Task: estimate the r2SCAN result for Ca3Fe4Ge4 in I-43m.
Answer: principal EFG component Vzz at the Ge site -11.1 ×10²¹ V/m², electric field gradient asymmetry η at the germanium nucleus 0.00, modulus of the germanium nuclear quadrupole coupling e²Qq/h 52.4 MHz and highest-frequency Ge NQR line 8.73 MHz

Task: estimate the r2SCAN+U result for the magnesium vanadium oxide MgV2O4 in #15.
Answer: principal EFG component Vzz at the Mg site 0.37 ×10²¹ V/m², electric field gradient asymmetry η at the magnesium nucleus 0.92, modulus of the magnesium nuclear quadrupole coupling e²Qq/h 1.78 MHz and highest-frequency Mg NQR line 0.477 MHz